First-principles data

TaCu₄Al₅ (P4/mmm, No. 123) / r²SCAN-L / calculated band gap: 0.0 eV
SnHg₃S₄ (P-43m, No. 215), (001) in-plane biaxial strain of +1% / PBEsol / calculated band gap: 0.2 eV